First-principles data

[r2SCAN] Zr3Fe2CoO in Fd-3m, No. 227: density = 7.38 g/cm³, energy above competing phases = 56 meV/atom, cohesive energy = 5.80 eV/atom, states at Fermi level = 0.48 per eV per atom